1. the second transition state in the aqueous cleavage of the Mo-O bond of MoO2(OH)-OMoO2OH (a cluster model of MoO3) by F⁻, 4 further explicit waters, etchant at 1 mol/L, a path on which the metal first binds the new group; at this point: Mo-O breaks and H transfer: B3LYP-D4/C-PCM interatomic distance r(Mo-O) for the bond to the departing group 2.695 Å, absolute value of the imaginary frequency 659 cm-1
2. the gas-phase ligand exchange MoO2(acac)2 + SiH3N(CH3)2 → MoO2(N(CH3)2)(acac) + SiH3OC(CH3)(CHC(CH3)(O)), acac: acetylacetonate: ωB97X-D3(BJ) internuclear separation of the reacting Mo–O bond in the first reactant 2.00 Å, Mayer bond order of the reacting Mo-O bond in the first reactant 0.95, Hirshfeld charge of Mo in the first reactant 0.93 e, Si–N interatomic distance for the bond undergoing reaction in the second reactant 1.72 Å, Si-N Mayer BO (reacting bond, reactant 2) 1.11, charge on the silicon centre in the second reactant by Hirshfeld partitioning 0.34 e